First-principles data

## PbBi2Po4 (R-3m, rhombohedral), freestanding sheet, 1 layer
rVV10 results
CBM effective mass: 0.05 m_e

## LaInZnTe3 (P21/m, monoclinic)
AM05 results
CBM effective mass: 0.23 m_e

## ZnGePAs (Cc, monoclinic)
OFR2 results
CBM effective mass: 0.07 m_e

## ordered Sn0.5Ge0.5SSe (Cm, monoclinic), freestanding sheet, 2 layers
LDA results
remark: doubtful
CBM effective mass: 0.32 m_e

## CdSr3CaO5 (Cm, monoclinic)
PBEsol results
CBM effective mass: 0.37 m_e

## HfGeO4 (I41/amd, tetragonal)
PBEsol results
CBM effective mass: 0.44 m_e

## CuNbO3 (R-3, rhombohedral)
AM05 results
CBM effective mass: 2.38 m_e

## Sn2SiSeS3 (Cm, monoclinic)
PBEsol results
CBM effective mass: 0.44 m_e

## MgGeF4 (P1, triclinic)
r2SCAN+rVV10 results
remark: doubtful
CBM effective mass: 1.73 m_e

## stannite-type Cu2ZnSnS4
HSE06 results
CBM effective mass: 0.18 m_e

## CsMnInCl6 (P312, trigonal)
vdW-DF2 results
CBM effective mass: 1.14 m_e

## ordered Mg0.5Zn0.125Cd0.375Te (C2, monoclinic)
PBEsol results
CBM effective mass: 0.13 m_e

## Cs3RbPb4Br12 (Im-3m)
mTASK results
CBM effective mass: 0.25 m_e

## In2AlGaSSe3 (Pm)
mTASK results
CBM effective mass: 0.32 m_e

## InGeTe3 (P-31m), sheet, 2 layers
LDA results
CBM effective mass: 0.08 m_e

## ordered Al0.625Ga0.375P0.5As0.5 (Cm, monoclinic)
MS-B86bl results
CBM effective mass: 0.25 m_e

## PbCd3Se2S2 (Cm, monoclinic)
PBEsol results
CBM effective mass: 0.29 m_e

## CaTlBr3 (P21/m, monoclinic), freestanding sheet, 2 layers
HISS+SOC results
remark: doubtful
CBM effective mass: 1.18 m_e

## ordered Al0.5Ga0.5SiO3 (P31m, trigonal)
r²SCAN results
CBM effective mass: 1.10 m_e

## CsScCdBr6 (P312, trigonal)
HSE06 results
remark: doubtful
CBM effective mass: 1.03 m_e

## Y16Sc3Al5O36 (P1)
PBEsol results
CBM effective mass: 0.56 m_e

## ordered In0.6Ga0.4As0.4Sb0.6 (R3m, rhombohedral)
HISS results
remark: doubtful: the gap is so narrow that the bands may be inverted
CBM effective mass: 0.03 m_e

## LiAgMoO4 (I-4, tetragonal)
TM results
CBM effective mass: 0.87 m_e

## Pb3SSe2 (C2/c, monoclinic)
r2SCAN+rVV10 results
remark: doubtful
CBM effective mass: 0.15 m_e